Computed values

We ran r2SCAN+rVV10 on Sr2NiCuSb2 in P-6m2, No. 187 (remark: metallic, and in good metals electrons carry most of the heat) and found that its electronic thermal conductivity by Wiedemann Franz at 300 K (r2SCAN) is 30 W/(m K), its bulk over shear modulus is 1.78, its longitudinal sound speed is 4.21 km/s, its transverse sound speed is 2.38 km/s, its mean sound speed is 2.65 km/s, its Debye temperature is 269 K and its minimum lattice thermal conductivity is 0.58 W/(m K). When Rh4CuAl5 in P4/mmm, No. 123 is calculated with r²SCAN (remark: metallic, and in good metals electrons carry most of the heat), the electronic thermal conductivity by Wiedemann Franz at 300 K is 130 W/(m K), the bulk over shear modulus is 1.82, the longitudinal sound speed is 6.65 km/s, the transverse sound speed is 3.74 km/s, the mean sound speed is 4.17 km/s, the Debye temperature is 525 K and the minimum lattice thermal conductivity is 1.4 W/(m K). When BaCaPd2Al4 in Amm2, No. 38 is calculated with r²SCAN (remark: metallic, and in good metals electrons carry most of the heat), the electronic thermal conductivity by Wiedemann Franz at 300 K is 29 W/(m K), the bulk over shear modulus is 1.71, the longitudinal sound speed is 4.62 km/s, the transverse sound speed is 2.65 km/s, the mean sound speed is 2.94 km/s, the Debye temperature is 309 K and the minimum lattice thermal conductivity is 0.69 W/(m K). We ran r²SCAN on Ti2TaVC4 in P2/m, No. 10 (remark: metallic, and in good metals electrons carry most of the heat) and found that its electronic thermal conductivity by Wiedemann Franz at 300 K is 23 W/(m K), its bulk over shear modulus is 1.32, its longitudinal sound speed is 8.62 km/s, its transverse sound speed is 5.30 km/s, its mean sound speed is 5.85 km/s, its Debye temperature is 805 K and its minimum lattice thermal conductivity is 2.3 W/(m K). We ran r²SCAN on HfAgZn4 in P4/mmm (remark: metallic, and in good metals electrons carry most of the heat) and found that its electronic thermal conductivity by Wiedemann Franz at 300 K (PBEsol) is 50 W/(m K), its bulk over shear modulus is 2.25, its longitudinal sound speed is 4.23 km/s, its transverse sound speed is 2.23 km/s, its mean sound speed is 2.49 km/s, its Debye temperature is 297 K and its minimum lattice thermal conductivity is 0.77 W/(m K). We ran r²SCAN on SrPdAlSi2 in I-4m2, No. 119 (remark: metallic, and in good metals electrons carry most of the heat) and found that its electronic thermal conductivity by Wiedemann Franz at 300 K is 35 W/(m K), its bulk over shear modulus is 1.66, its longitudinal sound speed is 5.86 km/s, its transverse sound speed is 3.39 km/s, its mean sound speed is 3.76 km/s, its Debye temperature is 422 K and its minimum lattice thermal conductivity is 1.0 W/(m K). We ran r²SCAN on SrZrPt2 in P4/mmm, No. 123 (remark: metallic, and in good metals electrons carry most of the heat) and found that its electronic thermal conductivity by Wiedemann Franz at 300 K (PBEsol) is 43 W/(m K), its bulk over shear modulus is 2.50, its longitudinal sound speed is 3.69 km/s, its transverse sound speed is 1.88 km/s, its mean sound speed is 2.11 km/s, its Debye temperature is 225 K and its minimum lattice thermal conductivity is 0.53 W/(m K). We ran r²SCAN on ScMgRh4Al2 in P4/mmm, No. 123 (remark: metallic, and in good metals electrons carry most of the heat) and found that its electronic thermal conductivity by Wiedemann Franz at 300 K is 160 W/(m K), its bulk over shear modulus is 1.86, its longitudinal sound speed is 6.23 km/s, its transverse sound speed is 3.49 km/s, its mean sound speed is 3.88 km/s, its Debye temperature is 476 K and its minimum lattice thermal conductivity is 1.2 W/(m K).